Relaxed structures from a DFT study of interstitial O near the interface of Al2O3 on cation-terminated In0.5Ga0.5As(001)

They can include metastable forms and reference structures, such as a clean host or a free molecule. Learned potentials proposed many of the starting structures, and made any amorphous part.

A periodic cell (Al58As48Ga28H2In28O99, charge +1, net moment 1 μB), relaxed in r2SCAN:
263
Lattice="11.849 0 0 0 11.7451 0 0.4268 0.5867 31.418" pbc="T T T"
In 0.544 0.167 0.074
Ga 2.69 3.395 0.246
In 11.548 6.42 0.19
O 8.382 10.671 0.322
In 6.149 0.126 0.529
Ga 8.952 8.898 0.942
Ga 2.942 9.158 0.875
Ga 10.051 11.43 1.347
As 7.533 2.107 1.498
As 4.326 4.84 1.512
As 10.245 4.675 1.641
As 1.766 1.707 1.832
As 7.38 7.334 1.816
As 1.54 7.443 1.784
As 4.46 10.614 2.04
O 10.191 9.7 2.108
In 0.066 3.208 3.074
In 5.762 3.338 3.111
As 8.722 0.631 3.246
Ga 3.038 6.101 3.218
Ga 8.847 5.992 3.263
In 11.769 8.908 3.253
Ga 3 0.338 3.401
In 5.968 8.94 3.377
As 1.531 10.503 4.635
As 10.271 1.887 4.699
As 1.668 4.601 4.65
As 7.453 4.587 4.706
As 10.23 7.446 4.743
As 4.449 1.745 4.753
As 4.269 7.57 4.766
As 7.631 10.42 4.752
In 11.811 0.23 6.134
In 6.012 0.177 6.18
Ga 3.004 3.169 6.177
Ga 8.847 3.211 6.227
In 11.917 6.044 6.173
In 5.921 6.106 6.205
Ga 8.929 8.947 6.235
Ga 2.892 9.068 6.179
As 1.593 1.704 7.596
As 4.314 10.517 7.607
As 10.266 10.494 7.634
As 7.554 1.683 7.667
As 4.338 4.627 7.659
As 10.272 4.632 7.654
As 1.598 7.573 7.651
As 7.52 7.555 7.688
Ga 2.969 0.245 9.083
Ga 8.928 0.222 9.127
In 5.954 3.172 9.131
In 11.869 3.154 9.126
Ga 2.989 6.113 9.105
Ga 8.923 6.103 9.128
In 11.858 9.047 9.13
In 5.907 9.06 9.119
As 4.34 1.702 10.561
As 10.297 1.674 10.6
As 7.568 4.65 10.584
As 1.607 4.675 10.558
As 4.361 7.541 10.584
As 10.286 7.555 10.594
As 1.613 10.53 10.56
As 7.547 10.507 10.569
In 6 0.287 12.036
Ga 2.985 3.211 11.995
Ga 8.951 3.197 12.034
Ga 2.961 9.022 11.983
Ga 8.906 9.019 12.035
In 11.899 0.227 12.103
In 6.003 6.124 12.094
In 11.898 6.12 12.105
As 4.358 10.486 13.361
As 1.62 1.809 13.487
As 7.587 1.79 13.5
As 4.37 4.631 13.487
As 10.268 10.458 13.501
As 10.324 4.616 13.558
As 1.629 7.63 13.557
As 7.614 7.571 13.584
Ga 3.048 12.013 14.746
Ga 8.964 0.281 14.894
Ga 3.028 6.113 14.936
In 5.962 9.136 14.904
In 5.937 3.186 15.019
In 11.911 3.21 15.123
Ga 8.991 6.053 15.072
In 11.775 8.982 15.077
As 1.586 10.697 16.197
As 4.48 1.452 16.334
As 7.443 10.759 16.309
As 4.482 7.553 16.377
As 10.352 1.565 16.497
As 7.619 4.535 16.528
As 1.758 4.705 16.492
As 10.36 7.423 16.686
Ga 2.898 9.063 17.395
Ga 8.756 9.116 17.495
Ga 3.081 2.914 17.63
In 6.414 6.455 17.792
In 0.437 0.492 18.014
Ga 8.873 2.822 17.999
O 1.527 8.012 18.139
In 6.092 0.399 18.286
In 0.498 6.198 18.306
O 7.375 8.173 18.389
O 1.63 2.131 18.581
O 7.856 1.502 18.928
O 4.36 3.341 18.934
H 9.651 3.713 19.003
O 2.827 10.039 19.07
O 8.764 10.175 19.114
O 3.401 6.035 19.498
O 4.355 0.718 19.603
Al 1.372 8.996 19.576
O 5.746 10.267 19.668
O 0.756 4.638 19.761
Al 4.609 4.849 19.777
O 6.104 5.838 19.787
Al 7.238 9.312 19.756
O 11.52 9.352 19.817
O 11.695 11.774 19.948
Al 1.186 2.971 20.068
Al 10.215 10.661 20.114
Al 4.058 10.8 20.133
O 11.833 6.981 20.462
Al 4.409 2.26 20.578
Al 8.044 1.495 20.749
O 11.506 2.515 20.824
O 6.309 2.227 20.905
O 2.307 8.335 20.929
Al 3.14 6.828 20.984
O 9.612 0.514 21.103
O 2.64 2.947 21.078
Al 0.504 5.533 21.243
O 7.236 8.233 21.196
Al 6.244 6.731 21.349
Al 11.043 8.363 21.325
O 4.788 4.046 21.37
O 9.632 9.572 21.41
O 8.607 3.117 21.502
Al 11.478 0.854 21.611
O 3.232 10.636 21.786
Al 10.338 3.303 21.943
Al 6.755 3.718 21.908
O 7.387 11.957 21.938
O 2.169 5.677 21.985
O 4.595 6.938 21.973
O 4.342 1.219 22.186
O 11.001 4.929 22.224
O 1.3 0.947 22.389
Al 3.126 4.098 22.422
O 6.969 5.468 22.363
Al 2.206 9.261 22.448
O 9.939 7.417 22.457
Al 8.54 8.585 22.496
O 0.386 9.072 22.507
Al 6.023 1.115 22.623
Al 9.034 11.519 22.799
Al 2.916 12.109 22.833
O 10.919 11.471 23.011
O 11.058 2.364 23.268
O 6.563 2.728 23.364
Al 10.318 6.051 23.471
O 1.669 3.766 23.595
O 2.94 8.118 23.613
O 4.22 4.756 23.702
O 8.613 10 23.671
Al 1.081 2.091 23.776
Al 3.88 6.578 23.797
O 7.665 7.731 23.839
Al 11.86 10.251 23.794
O 8.9 1.182 23.959
O 1.846 10.353 24.049
Al 7.277 6.042 24.054
O 8.986 5.226 24.245
O 6.221 0.501 24.409
O 2.856 1.271 24.386
O 11.8 6.389 24.417
Al 7.397 1.809 24.593
Al 1.246 5.146 24.692
O 5.375 6.866 24.686
Al 10.362 1.716 24.913
Al 2.457 8.995 25.073
Al 8.236 8.984 25.101
O 12.148 1.493 25.234
Al 5.102 4.577 25.227
O 6.841 4.802 25.246
O 2.688 5.983 25.219
O 11.071 9.589 25.218
O 6.431 9.595 25.401
O 9.519 7.629 25.555
Al 8.583 4.183 25.703
Al 11.448 7.8 25.672
O 10.29 3.398 25.799
Al 3.776 1.421 25.897
Al 5.469 8.201 25.855
Al 6.168 11.266 25.89
O 4.705 2.986 25.991
O 7.896 2.551 26.052
O 1.295 8.344 26.203
O 3.79 8.765 26.189
O 9.81 0.546 26.315
O 1.118 4.323 26.274
O 4.659 11.79 26.596
O 8.647 9.758 26.714
Al 10.344 10.542 26.679
Al 0.839 1.05 26.809
O 4.585 5.353 26.86
Al 2.7 5.108 26.98
O 11.175 6.594 27.017
Al 9.408 6.713 27.048
O 12.17 11.178 27.005
Al 11.511 3.68 27.055
O 6.609 7.537 27.089
O 2.488 1.454 27.157
O 8.731 5.115 27.234
O 7.036 12.075 27.27
Al 8.517 1.346 27.407
Al 2.675 8.107 27.563
O 11.668 2.091 27.848
Al 4.922 3.653 27.752
O 2.001 6.459 27.935
Al 5.625 6.375 28.093
Al 7.683 8.934 28.073
O 3.169 3.803 28.2
O 10.876 9.49 28.221
Al 12.187 6.23 28.369
O 4.215 7.581 28.404
Al 5.542 12.058 28.431
O 5.02 2.085 28.529
O 8.688 2.734 28.541
O 6.264 4.676 28.501
O 8.908 7.541 28.465
O 6.082 9.788 28.476
Al 0.473 10.394 28.542
O 11.831 4.527 28.64
Al 8.005 4.302 28.677
O 2.056 9.536 28.667
Al 3.177 1.943 28.779
O 9.382 12.153 28.903
Al 10.809 1.361 29.225
O 3.824 11.907 29.232
Al 5.228 8.597 29.429
Al 10.07 8.479 29.463
O 11.552 7.211 29.617
O 8.512 9.569 29.604
O 6.237 7.164 29.732
O 11.958 11.753 29.653
Al 3.066 10.486 29.794
O 1.803 2.176 29.939
Al 0.723 3.587 29.97
Al 8.34 11.24 29.954
O 6.714 11.971 29.969
O 8.38 4.879 30.361
O 10.967 2.737 30.477
O 4.205 9.368 30.61
H 4.158 3.338 30.696
O 1.503 4.731 31.055
O 10.481 8.636 31.212
Ga 9.58 3.791 31.344
O 2.177 10.789 31.288
In 6.922 6.179 31.386

A periodic cell (Al58As48Ga28H2In28O99), relaxed in r2SCAN:
263
Lattice="11.849 0 0 0 11.7451 0 0.4268 0.5867 31.418" pbc="T T T"
In 0.504 0.087 0.083
O 7.912 10.6 0.139
Ga 2.675 3.283 0.241
In 11.38 6.622 0.313
In 6.145 0.045 0.453
Ga 2.938 9.146 0.866
Ga 8.957 9.24 0.878
As 10.229 4.596 1.519
As 4.372 4.732 1.522
As 7.655 1.805 1.638
As 7.425 7.458 1.663
As 1.7 1.673 1.848
As 1.532 7.494 1.864
As 10.555 10.766 1.88
As 4.438 10.638 2.009
Ga 8.77 5.926 3.003
In 11.883 3.238 3.095
In 5.968 3.299 3.07
Ga 9.041 0.379 3.212
Ga 3.103 6.101 3.192
In 6 8.964 3.286
In 0.287 9.325 3.338
Ga 3.107 0.43 3.403
O 10.143 7.032 3.494
As 1.694 4.64 4.627
As 7.651 10.55 4.613
As 10.335 1.844 4.711
As 4.541 1.864 4.739
As 7.561 4.656 4.699
As 4.347 7.601 4.745
As 10.674 7.905 4.946
As 1.844 10.688 4.861
In 6.084 0.273 6.142
In 0.088 0.362 6.187
Ga 8.967 3.247 6.178
Ga 3.073 3.252 6.16
In 0.23 6.119 6.237
In 6.014 6.168 6.171
Ga 8.964 9.175 6.196
Ga 3.1 9.117 6.263
As 10.36 4.701 7.633
As 7.617 7.659 7.63
As 1.718 1.802 7.654
As 7.64 1.759 7.653
As 4.426 4.706 7.65
As 1.746 7.648 7.718
As 4.485 10.594 7.671
As 10.358 10.607 7.655
Ga 3.08 0.313 9.103
Ga 9.009 0.314 9.133
In 6.03 3.233 9.109
In 11.95 3.243 9.132
Ga 3.107 6.17 9.143
Ga 9.005 6.19 9.079
In 6.041 9.105 9.149
In 11.932 9.112 9.127
As 4.434 1.774 10.582
As 10.373 1.759 10.611
As 1.693 4.741 10.583
As 7.643 4.728 10.555
As 4.462 7.608 10.615
As 10.357 7.615 10.591
As 1.69 10.594 10.561
As 7.65 10.575 10.592
In 6.071 0.334 12.042
Ga 3.053 3.261 12.008
Ga 9.008 3.27 12.025
Ga 3.024 9.074 11.984
Ga 8.984 9.073 12.045
In 11.96 0.281 12.096
In 6.082 6.166 12.101
In 11.959 6.175 12.104
As 4.415 10.536 13.365
As 7.649 1.848 13.5
As 1.677 1.854 13.495
As 4.434 4.682 13.5
As 10.335 10.512 13.513
As 10.376 4.674 13.562
As 7.678 7.62 13.595
As 1.684 7.681 13.564
Ga 3.091 0.3 14.749
Ga 9.005 0.321 14.894
Ga 3.068 6.149 14.938
In 5.999 9.163 14.904
In 5.983 3.218 15.022
In 11.944 3.242 15.117
Ga 9.037 6.096 15.08
In 11.818 9.015 15.084
As 1.626 10.728 16.205
As 4.51 1.492 16.335
As 7.473 10.793 16.306
As 4.51 7.586 16.386
As 10.38 1.604 16.502
As 7.662 4.566 16.533
As 1.783 4.738 16.49
As 10.393 7.46 16.697
Ga 2.911 9.077 17.407
Ga 8.765 9.136 17.495
Ga 3.076 2.929 17.621
In 6.427 6.461 17.795
In 0.437 0.496 18.015
Ga 8.89 2.842 18.009
O 1.533 8.028 18.142
In 6.093 0.413 18.281
In 0.513 6.206 18.314
O 7.387 8.184 18.385
O 1.627 2.141 18.573
O 7.865 1.513 18.919
O 4.347 3.347 18.933
H 9.656 3.727 19.026
O 2.823 10.045 19.086
O 8.757 10.188 19.116
O 3.368 6.03 19.502
O 4.343 0.716 19.59
Al 1.366 9.009 19.581
O 5.74 10.268 19.667
O 0.737 4.632 19.761
Al 4.587 4.854 19.778
O 6.076 5.847 19.784
Al 7.234 9.316 19.757
O 11.512 9.345 19.825
O 11.682 11.771 19.946
Al 1.165 2.965 20.063
Al 10.208 10.654 20.118
Al 4.056 10.803 20.141
O 11.806 6.965 20.462
Al 4.393 2.26 20.565
Al 8.036 1.485 20.739
O 11.483 2.509 20.815
O 6.294 2.213 20.886
O 2.281 8.331 20.937
Al 3.109 6.822 20.99
O 9.599 0.5 21.103
O 2.617 2.936 21.076
Al 0.473 5.519 21.247
O 7.212 8.222 21.188
Al 11.024 8.347 21.326
O 4.77 4.034 21.364
Al 6.215 6.725 21.355
O 9.608 9.551 21.401
O 8.587 3.104 21.495
Al 11.448 0.85 21.622
O 3.215 10.624 21.795
Al 10.315 3.29 21.94
Al 6.729 3.698 21.9
O 7.367 11.929 21.902
O 2.14 5.666 21.987
O 4.565 6.931 21.975
O 4.325 1.207 22.159
O 10.974 4.915 22.231
O 1.272 0.928 22.375
Al 3.085 4.082 22.425
O 6.942 5.447 22.352
O 9.915 7.396 22.458
Al 8.515 8.557 22.486
O 0.357 9.051 22.511
Al 2.175 9.252 22.462
Al 6.005 1.09 22.594
Al 9.005 11.488 22.79
Al 2.896 12.112 22.806
O 10.889 11.439 23.012
O 11.03 2.321 23.246
O 6.538 2.697 23.346
Al 10.284 6.034 23.487
O 1.622 3.744 23.595
O 2.897 8.096 23.622
O 4.174 4.742 23.692
O 8.573 9.966 23.66
Al 1.058 2.058 23.781
Al 3.822 6.553 23.799
O 7.63 7.688 23.821
Al 11.822 10.219 23.808
O 8.86 1.158 23.934
Al 7.261 5.996 24.047
O 1.805 10.326 24.064
O 8.954 5.177 24.235
O 6.189 0.456 24.36
O 2.817 1.277 24.351
O 11.761 6.355 24.437
Al 7.354 1.77 24.58
Al 1.192 5.102 24.717
O 5.313 6.817 24.7
Al 10.326 1.672 24.897
Al 8.194 8.936 25.085
Al 2.413 8.97 25.088
O 12.108 1.435 25.219
Al 5.051 4.603 25.229
O 6.803 4.774 25.241
O 2.635 5.942 25.235
O 11.033 9.546 25.226
O 6.374 9.543 25.371
O 9.489 7.557 25.551
Al 8.545 4.136 25.702
Al 11.413 7.758 25.706
O 10.253 3.35 25.788
Al 6.106 11.22 25.84
Al 3.716 1.431 25.874
Al 5.414 8.16 25.866
O 7.849 2.51 26.039
O 4.644 2.992 25.958
O 1.256 8.305 26.21
O 3.742 8.737 26.201
O 9.764 0.492 26.271
O 1.05 4.284 26.296
O 4.596 11.777 26.53
O 8.601 9.694 26.683
Al 10.294 10.496 26.685
Al 0.767 1.02 26.817
O 4.526 5.336 26.872
Al 2.624 5.085 27.008
O 12.115 11.15 27.048
O 2.418 1.455 27.115
Al 11.44 3.643 27.089
Al 9.382 6.643 27.054
O 11.148 6.551 27.058
O 6.574 7.466 27.06
O 8.709 5.043 27.243
O 6.972 12.036 27.2
Al 8.471 1.284 27.37
Al 2.613 8.068 27.582
Al 4.856 3.638 27.729
O 11.58 2.037 27.858
O 1.923 6.429 27.974
Al 7.63 8.837 28.023
Al 5.589 6.324 28.094
O 3.107 3.782 28.199
O 10.83 9.428 28.194
O 4.167 7.538 28.396
O 6.044 9.704 28.418
Al 5.442 12.07 28.351
O 4.928 2.064 28.461
O 8.694 2.664 28.522
O 6.235 4.616 28.466
Al 12.114 6.192 28.462
O 8.861 7.46 28.461
Al 0.397 10.357 28.587
Al 7.971 4.221 28.697
O 11.761 4.472 28.686
O 1.988 9.49 28.681
Al 3.1 1.914 28.751
O 9.283 12.055 28.825
O 3.732 11.869 29.142
Al 10.68 1.298 29.23
Al 5.196 8.549 29.412
Al 9.991 8.465 29.454
O 8.442 9.509 29.5
O 6.194 7.104 29.705
O 11.445 7.183 29.69
O 11.825 11.695 29.718
Al 3.039 10.446 29.766
Al 8.117 11.167 29.796
O 6.545 12.004 29.829
O 1.736 2.091 29.913
Al 0.657 3.503 30.01
O 8.29 4.731 30.41
O 10.913 2.602 30.525
O 4.194 9.351 30.588
H 4.152 3.224 30.699
O 1.51 4.611 31.058
O 10.434 8.801 31.182
O 2.166 10.755 31.259
Ga 9.503 3.647 31.414
In 6.901 6.181 31.393

A periodic cell (Al58As48Ga28H2In28O99, charge -2), relaxed in r2SCAN:
263
Lattice="11.849 0 0 0 11.7451 0 0.4268 0.5867 31.418" pbc="T T T"
In 6.567 5.729 0.035
In 0.528 0.101 0.107
O 8.128 10.702 0.062
Ga 2.705 3.364 0.269
In 11.445 6.662 0.273
In 6.358 11.734 0.685
Ga 2.912 9.143 0.872
Ga 9.088 9.338 0.868
As 7.67 2.087 1.458
As 4.386 4.817 1.52
As 10.307 4.751 1.652
As 1.708 1.712 1.843
As 7.603 7.555 1.764
As 1.545 7.458 1.853
As 10.658 10.807 1.928
As 4.39 10.621 1.979
O 7.337 11.118 2.724
Ga 8.835 0.401 2.864
In 5.962 3.353 3.052
In 11.81 3.13 3.158
Ga 8.917 6.105 3.24
Ga 3.078 6.076 3.265
In 6.269 9.313 3.269
Ga 3.039 0.345 3.381
In 0.143 9.126 3.382
As 1.651 4.546 4.641
As 4.388 7.649 4.612
As 10.137 1.682 4.651
As 4.516 1.817 4.682
As 7.548 4.675 4.713
As 10.349 7.561 4.718
As 1.741 10.564 4.84
As 6.916 9.708 5.699
In 11.842 0.287 6.123
In 0.135 6.083 6.142
In 5.97 6.228 6.142
In 6.057 0.308 6.169
Ga 3.058 3.183 6.158
Ga 8.943 3.207 6.163
Ga 3.12 9.044 6.22
Ga 9.036 8.902 6.336
As 1.659 1.706 7.62
As 10.364 4.617 7.642
As 4.412 4.67 7.623
As 7.63 1.745 7.69
As 1.695 7.578 7.652
As 10.36 10.508 7.679
As 4.374 10.608 7.705
As 7.675 7.398 7.806
In 6.038 9.063 9
Ga 2.96 0.225 9.126
Ga 8.984 0.23 9.119
In 5.983 3.193 9.11
In 11.95 3.163 9.107
Ga 3.057 6.11 9.097
In 11.934 9.02 9.128
Ga 9.004 5.963 9.202
As 4.371 1.713 10.571
As 10.358 1.69 10.607
As 1.673 4.677 10.579
As 10.351 7.522 10.614
As 4.447 7.576 10.55
As 1.628 10.51 10.625
As 7.611 10.494 10.568
As 7.605 4.58 10.663
In 6.04 0.275 11.996
Ga 3.036 3.21 12.003
Ga 3.027 9.005 11.972
Ga 8.963 9.003 12.02
Ga 8.995 3.149 12.071
In 6.039 6.136 12.068
In 11.96 6.113 12.113
In 11.914 11.966 12.117
As 4.402 10.486 13.365
As 7.62 1.746 13.527
As 1.657 1.801 13.499
As 4.415 4.643 13.501
As 10.291 10.446 13.529
As 10.367 4.609 13.575
As 1.688 7.622 13.577
As 7.655 7.561 13.59
Ga 3.078 12 14.744
Ga 3.065 6.102 14.948
In 5.993 9.119 14.891
Ga 8.983 11.997 14.919
In 5.971 3.174 15.003
In 11.942 3.193 15.122
Ga 9.02 6.042 15.067
In 11.814 8.968 15.068
As 1.608 10.694 16.209
As 4.495 1.46 16.339
As 7.452 10.738 16.329
As 4.506 7.554 16.394
As 10.368 1.561 16.514
As 7.641 4.526 16.534
As 1.776 4.699 16.503
As 10.382 7.42 16.693
Ga 2.909 9.055 17.403
Ga 8.77 9.101 17.505
Ga 3.081 2.909 17.631
In 6.428 6.44 17.794
In 0.439 0.482 18.023
Ga 8.883 2.823 18
O 1.541 8 18.153
In 6.091 0.399 18.272
In 0.493 6.19 18.296
O 7.398 8.151 18.409
O 1.634 2.123 18.596
O 7.855 1.504 18.928
O 4.352 3.336 18.948
H 9.65 3.707 19.021
O 2.825 10.033 19.084
O 8.763 10.174 19.123
O 3.391 6.028 19.509
O 4.352 0.709 19.608
Al 1.37 8.992 19.579
O 5.737 10.247 19.676
O 0.747 4.636 19.771
Al 4.601 4.845 19.786
O 6.094 5.832 19.795
Al 7.237 9.306 19.757
O 11.52 9.349 19.821
O 11.689 11.773 19.965
Al 1.175 2.968 20.072
Al 10.213 10.66 20.121
Al 4.058 10.794 20.14
O 11.82 6.977 20.474
Al 4.399 2.254 20.58
Al 8.031 1.494 20.745
O 11.489 2.518 20.817
O 6.297 2.226 20.9
O 2.292 8.33 20.939
Al 3.125 6.823 20.991
O 9.598 0.512 21.104
O 2.626 2.942 21.089
O 7.225 8.226 21.198
Al 0.485 5.529 21.252
Al 11.037 8.359 21.331
O 4.774 4.04 21.38
Al 6.227 6.729 21.356
O 9.626 9.562 21.408
O 8.591 3.116 21.501
Al 11.458 0.863 21.629
O 3.223 10.629 21.792
Al 10.322 3.301 21.943
Al 6.734 3.709 21.914
O 7.368 11.942 21.913
O 2.152 5.674 21.989
O 4.579 6.941 21.975
O 4.332 1.206 22.181
O 10.98 4.927 22.233
O 1.284 0.94 22.385
Al 3.101 4.095 22.434
O 6.947 5.46 22.365
O 9.928 7.411 22.459
Al 8.53 8.575 22.491
O 0.373 9.072 22.514
Al 2.19 9.261 22.456
Al 6.011 1.095 22.62
Al 9.013 11.515 22.794
Al 2.9 12.106 22.831
O 10.898 11.459 23.012
O 11.049 2.339 23.247
O 6.54 2.71 23.359
Al 10.295 6.053 23.492
O 1.639 3.763 23.599
O 2.919 8.119 23.62
O 4.193 4.759 23.703
O 8.587 9.991 23.656
Al 1.08 2.075 23.791
Al 3.844 6.574 23.814
O 7.648 7.717 23.828
Al 11.842 10.249 23.807
O 8.876 1.195 23.921
O 1.833 10.359 24.05
Al 7.252 6.032 24.06
O 8.958 5.21 24.235
O 6.219 0.468 24.382
O 2.827 1.299 24.362
O 11.781 6.379 24.426
Al 7.373 1.788 24.59
Al 1.212 5.13 24.717
O 5.345 6.86 24.689
Al 10.342 1.703 24.9
Al 2.439 9.002 25.083
Al 8.208 8.972 25.088
O 12.124 1.464 25.229
Al 5.069 4.591 25.239
O 6.813 4.791 25.24
O 2.655 5.974 25.227
O 11.056 9.585 25.225
O 6.393 9.573 25.379
O 9.516 7.598 25.538
Al 8.563 4.168 25.7
Al 11.434 7.796 25.698
O 10.274 3.389 25.774
Al 3.725 1.44 25.896
Al 5.437 8.188 25.877
Al 6.114 11.247 25.883
O 7.873 2.541 26.037
O 4.667 2.996 25.97
O 9.77 0.525 26.249
O 1.277 8.336 26.193
O 3.763 8.762 26.196
O 1.076 4.311 26.29
O 4.591 11.784 26.526
O 8.618 9.735 26.677
Al 10.312 10.54 26.694
Al 0.776 1.06 26.838
O 4.552 5.355 26.863
Al 2.653 5.111 27.013
O 11.172 6.582 27.039
Al 9.407 6.685 27.044
O 2.429 1.488 27.131
Al 11.459 3.679 27.086
O 6.6 7.485 27.056
O 12.127 11.189 27.056
O 8.73 5.09 27.223
O 6.98 12.082 27.23
Al 8.491 1.329 27.377
Al 2.633 8.104 27.582
Al 4.884 3.659 27.747
O 11.574 2.076 27.852
O 1.944 6.465 27.959
Al 7.643 8.874 28.022
Al 5.62 6.351 28.108
O 3.135 3.813 28.197
O 10.848 9.468 28.188
Al 12.135 6.221 28.447
O 8.883 7.509 28.44
O 4.193 7.557 28.384
O 6.041 9.726 28.388
O 4.951 2.086 28.479
O 8.724 2.725 28.514
O 6.265 4.646 28.462
Al 5.49 12.096 28.451
Al 0.401 10.412 28.61
Al 8.013 4.291 28.702
O 11.8 4.506 28.669
O 1.997 9.526 28.663
Al 3.123 1.94 28.775
O 9.31 12.108 28.785
O 3.748 11.894 29.157
Al 10.676 1.381 29.257
Al 10.004 8.509 29.448
Al 5.211 8.579 29.411
O 8.447 9.553 29.485
O 6.223 7.15 29.716
O 11.444 7.196 29.666
O 11.821 11.761 29.721
Al 3.052 10.465 29.769
Al 8.154 11.225 29.784
O 1.74 2.123 29.899
O 6.572 11.991 29.913
Al 0.69 3.549 30.019
O 8.398 4.928 30.341
O 10.931 2.716 30.526
O 4.188 9.354 30.577
H 4.116 3.261 30.687
O 1.536 4.678 31.04
O 10.507 8.865 31.14
O 2.137 10.737 31.232
Ga 9.571 3.871 31.409
